DFT results

When Mo(CO)2* → Mo(CO)* + CO* on Mo(111) is calculated with harmonic transition-state theory on RPBE//rev-vdW-DF2 (remark: the saddle has no imaginary mode on a rigid slab), the log10 of the forward rate constant in s⁻¹ (200 °C) is 10.5, the log10 of the forward rate constant in s⁻¹ (300 °C) is 11.1, the log10 of the forward rate constant in s⁻¹ (400 °C) is 11.5 and the log10 of the backward rate constant in s⁻¹ (300 °C, per site at unit coverages) is 10.6.
When an In atom (bonded to 5 O; to 6 O without the defect; 2.15 Å from the defect) at an O vacancy (charge 0; the missing O was bonded to 2 In, 1 Ga and 1 Zn; nearest metals Ga at 1.8 Å, In at 2.1 Å, In at 2.1 Å, Zn at 2.5 Å and Ga at 3.5 Å) in amorphous InGaZnO_x (In/Ga/Zn molar ratio 5/1/3) is calculated with r2SCAN (remark: such values missed their lab check, which had only other elements; a learned potential made the glass), the quadrupole coupling C_Q of ¹¹⁵In is -139 MHz and the field-gradient asymmetry η is 0.88.
We ran PBEsol on the band of the bend of SiH bonded to two C and Si (the higher in wavenumber of 2 such; one mode per cell) at the reacting site before the step C2H2(g) → C2H2* (at the two atoms of one dimer (bare Si and bare Si)) on otherwise H-covered 3C-SiC(001)-2×1 (slab model with a cell area of 1.5 nm²) (remark: not checked against measurements; less sure, as it couples to atoms that were held) and found that its infrared intensity (per cell, field normal to the surface) is 0.0 km/mol.
We ran RPBE//rev-vdW-DF2 on CH3Cl adsorbed on Co/Si-terminated CoSi2(110) (remark: the same calculation in rev-vdW-DF2 missed its lab check) and found that its adsorption energy (negative if bound) is -0.02 eV and its formation energy (against CH4(g), HCl(g) and H2(g)) is 0.91 eV.
When the reaction Ni(CH2CHCH2)(Cp)* → Ni(Cp)* + CH2CHCH2* on Ni-terminated δ-Ni2Si(100) (axes b < a < c) is calculated with optB88-vdW//rev-vdW-DF2 (remark: the same calculation in rev-vdW-DF2 missed its lab check; the saddle is mainly another motion than the bond's breaking), the activation barrier from the adsorbed reactant is 0.14 eV and the energy of the transition state relative to the gas-phase reactant is -2.96 eV.
We ran transition-state theory on ωB97M-V//r²SCAN+rVV10 on the reaction [C4H11O2Si]* + Mo(CO)6 → [C4H11O2Si]Mo(CO)5* + CO at a full inhibitor layer of butyltrihydroxysilane (bound by Si(nBu)(OH)3 + H* → SiC4H11O2* + H2O; 2.8 per nm²), less one molecule per cell, on amorphous SiO2 with 4.1 OH/nm² (surface cell area 1.45 nm², p = 10 Pa) (remark: not checked against measurements; one patch of a glass that a learned potential made; the slab has a lower form; with estimated vibrations) and found that its Arrhenius activation energy of the reaction from the adsorbed state (250 °C) is 1.33 eV, its log10 of the rate constant of the reaction from the adsorbed state in s⁻¹ (250 °C) is -0.2, its log10 of the reverse rate constant in s⁻¹ (250 °C) is 7.6 and its log10 of the reaction probability per collision (250 °C) is -9.4.
When Rh(acac)(CO)2 adsorbed on Rh(111) precovered with 10.2 Si per nm² (1.57 nm² cell, acac: acetylacetonate) is calculated with rev-vdW-DF2, the net Bader charge on the adsorbate is -1.07 e, the work function change on adsorption is -1.00 eV and the highest harmonic wavenumber of the adsorbate is 3113 cm-1.
We ran r²SCAN+rVV10 on rescaled r²SCAN geometries on H trapped at a vacancy of Zr in ZrN in Fm-3m (remark: not checked against measurements) and found that its log10 of the vacancies per host atom needed to trap half of the H (100 °C) is -9.3, its log10 of the vacancies per host atom needed to trap half of the H (400 °C) is -5.6 and its log10 of the vacancies per host atom needed to trap half of the H (800 °C) is -3.9.
We ran r2SCAN on V_N near the SiO2/GaN(1-100) interface (0.6 Å into GaN from interface 2, local environment 3 Ga + 1 Si) (remark: one site in one model; shallow levels aren't counted; the defect moves or rebonds away from this site; includes a wider rearrangement of the stack) and found that its stable charge with the Fermi level at the VBM of GaN is 3 e and its stable charge with the Fermi level at the CBM of GaN is 1 e.
When an In atom (neighbours O at 2.11, 2.15, 2.17, 2.19 and 2.20 Å; H at 2.39 Å; nearest metal In at 3.28 Å; 2.39 Å from the defect) at interstitial H (charge 0; as H on metal; nearest metals Zn at 1.7 Å, In at 2.4 Å, Zn at 2.8 Å, In at 2.9 Å and Zn at 3.1 Å) in amorphous In-Zn mixed oxide with a molar In-to-Zn ratio of 1:2 is calculated with r2SCAN (remark: a learned potential made the glass; the structure isn't a minimum in HSE06; this method's Ga and In couplings were 30 to 70% too small in two measured radicals; the isotropic part lacks core polarization; this form is never the stable one in HSE06), the isotropic ¹¹⁵In hyperfine coupling is -100 MHz, the principal ¹¹⁵In hyperfine value (smallest in size) is -90.0 MHz, the principal ¹¹⁵In hyperfine value (middle in size) is -105 MHz and the principal ¹¹⁵In hyperfine value (largest in size) is -105 MHz.
We ran harmonic transition-state theory on r²SCAN+rVV10//rev-vdW-DF2 on the reaction cyclo[CH(Si)CHCHCHCH]* → (Cp)* + Si* on Si-terminated IrSi(011) (axes b < a < c) (remark: the same calculation in rev-vdW-DF2 missed its lab check on barriers) and found that its log10 of the forward rate constant in s⁻¹ (200 °C) is 8.6, its log10 of the forward rate constant in s⁻¹ (300 °C) is 9.5, its log10 of the forward rate constant in s⁻¹ (400 °C) is 10.1 and its log10 of the backward rate constant in s⁻¹ (300 °C, per site at unit coverages) is 8.6.
We ran r²SCAN+rVV10 on Gd-doped tetragonal (P42/nmc) ZrO2 with Gd on 6.25% of cation sites and compensating vacancies on 1.56% of O sites (epitaxial constraint: polar phase (111), biaxial strain +2%, orientation of lowest energy for this phase, 1 SQS, Zr30Gd2O63) (remark: this method missed its lab check; the tetragonal cell is distorted, and is tetragonal only on average; functionals disagree widely) and found that its mean static permittivity (at fixed strain) is 50.5, its static permittivity normal to the film (at fixed strain, with its fourfold axis at about 55° to the film's normal) is 28.1, its lowest principal static permittivity (at fixed strain) is 20.9, its middle principal static permittivity (at fixed strain) is 34.2 and its highest principal static permittivity (at fixed strain) is 96.4.
When V_O in low-density a-InGaZnO4 (5.53 g/cm³) (site-averaged value) is calculated with HISS + transition-state theory with r²SCAN prefactors (remark: a learned potential made the glass; not checked against measurements), the log10 of the lowest-barrier hop's rate per second (charge +2, the vacancy moves, at 100 °C) is 2.8, the log10 of the lowest-barrier hop's rate per second (charge +2, the vacancy moves, at 250 °C) is 5.7 and the log10 of the lowest-barrier hop's rate per second (charge +2, the vacancy moves, at 400 °C) is 7.3.
We ran LAK on LaOs2Si2 in I4/mmm (crystal structure from r2SCAN) and found that its ballistic conductance per area (across the (001) plane) is 0.622 ×10¹⁵ S/m², its ballistic conductance per area (across the (100) plane) is 0.384 ×10¹⁵ S/m², its ballistic conductance per area (across the (110) plane) is 0.386 ×10¹⁵ S/m², its ballistic conductance per area (across the (101) plane) is 0.432 ×10¹⁵ S/m² and its ballistic conductance per area (across the (111) plane) is 0.393 ×10¹⁵ S/m².
We ran r²SCAN+rVV10 on a bilayer of WSSe (S-W-Se from the bottom) on MoSe2 sliding from AbA BcB to AbA CaC stacking (sites lettered from the bottom, anions in capitals, strained to a common lattice) (remark: not checked against measurements) and found that its lattice constant is 3.267 Å, its biaxial strain of the MoSe2 layer is -1.07 %, its biaxial strain of the WSSe (S-W-Se from the bottom) layer is 0.93 %, its magnitude of the electrostatic potential step across a lone WSSe layer on this lattice is 0.707 V, its change in the electrostatic potential step (vacuum above minus below) is 112.4 mV and its switchable 2D polarization (half the magnitude of the change in the vertical dipole per area) is 0.497 pC/m.
We ran HSE06 on the Sb_N defect in wurtzite GaN in P6_3mc (charge +2, spin 1, about C1 symmetry, nucleus: Sb with 4 Ga at 2.44 to 2.55 Å, part of the defect and with the most spin) (remark: the ground state is unsure; the isotropic part lacks core polarization) and found that its principal ¹²¹Sb hyperfine value (smallest in size) is 107 MHz, its principal ¹²¹Sb hyperfine value (middle in size) is 129 MHz and its principal ¹²¹Sb hyperfine value (largest in size) is -519 MHz.
We ran ωB97M-V//ωB97X-D3(BJ) on the gas-phase dissociative electron attachment e⁻ + Al(tBu)3 → Al(tBu)2 + tBu⁻ (remark: not checked against measurements) and found that its thermochemical threshold energy at 0 K is 3.05 eV.
When one H2O molecule in hydrogenated amorphous carbon (a-C:H) with 36% H (modelled as C96H54) (at one cell's lowest site, centred 2.55 Å from the nearest atom of the undisturbed glass, closest contact H to H 2.18 Å) is calculated with rev-vdW-DF2 on r²SCAN+rVV10 geometries (remark: not checked against measurements; the glass is a bond-switching model; for the intact gas, which may also react with the glass), the solution energy (from the free gas, negative if bound) is -0.51 eV.
We ran r²SCAN+rVV10 on AlN:P (wurtzite, 2.08% of anion sites substituted) (variable-cell relaxation to zero stress, Al48PN47 supercell) and found that its volume per cation site is 21.06 Å³, its c/a ratio is 1.603 and its mean internal parameter u is 0.3816.
When oxygen vacancy (V_O) close to the interface between amorphous Al2O3 and amorphous SiO2 (interface 1, depth 2.6 Å into a-Al2O3, 3 aluminum neighbors) is calculated with HISS (remark: one site in one model; the same calculation in HSE06 missed its lab check), the transition level above valence band of amorphous Al2O3 (+1/0) is 4.68 eV.
When Co_Al at the Σ5 (310)[001] STGB of CsCl-type RuAl (solute at its minimum-energy site, area per solute 0.84 nm²) is calculated with r2SCAN, the shortest Co-Al distance from the solute is 2.44 Å, the shortest Co-Ru distance from the solute is 2.52 Å, the Bader charge of the Co solute is -0.03 e, the Hirshfeld magnetic moment of the Co solute is 2.03 μB and the Voronoi volume of the Co solute is 15.0 Å³.
We ran ωB97M-V//ωB97X-D3(BJ) on the gas-phase dissociation Zr(NMe2)2 → Zr(NMe2) + NMe2 (remark: not checked against measurements; a ground state's spin is unsure; spin-contaminated) and found that its bond dissociation energy at 0 K is 3.75 eV.
When decomposition of surface-bound CH3CCH to CH3CC* and H* on Ru/Si-terminated CsCl-type RuSi (110) is calculated with harmonic transition-state theory on RPBE//rev-vdW-DF2, the log10 of the forward rate constant in s⁻¹ (200 °C) is 5.0, the log10 of the forward rate constant in s⁻¹ (300 °C) is 6.5, the log10 of the forward rate constant in s⁻¹ (400 °C) is 7.6, the log10 of the backward rate constant in s⁻¹ (300 °C, per site at unit coverages) is 7.4 and the log10 of the reaction probability per collision from the gas (300 °C) is -4.2.
We ran PBEsol + Boltzmann transport with a constant mean free path on Al4Ca in I4/mmm (crystal structure from r2SCAN) (remark: the same calculation in r2SCAN missed its lab check; the mean Hall coefficient's sign depends on the scattering that is assumed; so anisotropic that a polycrystal's value can lie far from the mean) and found that its ordinary weak-field Hall coefficient at 295 K (negative if electron-like) (field along a) is -4.82 ×10⁻¹⁰ m³/C, its ordinary weak-field Hall coefficient at 295 K (negative if electron-like) (field along c) is -2.47 ×10⁻¹⁰ m³/C and its ordinary weak-field Hall coefficient at 295 K (negative if electron-like) (averaged over directions) is -4.04 ×10⁻¹⁰ m³/C.